DFT results

rev-vdW-DF2 run on the reaction AlH2* + CuI* → AlH2I* + Cu* on Cu(111) (remark: this method missed its lab check) finished: activation energy Ea (reference: reactants adsorbed separately) = 0.09 eV